Calculated properties

crystal	case	method	remark	result
a-In-Ga-O (cation ratio In:Ga = 1:5)	Ga atom (bonded to 4 O; 3.39 Å from the defect) at interstitial H (charge -1; as H on metal; nearest metals Ga at 1.5 Å, Ga at 2.8 Å, Ga at 3.1 Å, Ga at 3.3 Å and In at 3.4 Å)	HSE06 on r2SCAN geometries	such values missed their lab check; a learned potential made the glass; usually not the lowest form at this charge	⁷¹Ga NMR quadrupolar coupling parameter C_Q 4.6 MHz
the gas-phase dissociative electron attachment e⁻ + TiCpH3 → TiCpH2 + H⁻	-	r2SCAN-D4//ωB97X-D3(BJ)	not checked against measurements	reaction threshold energy from thermochemistry at 0 K 1.81 eV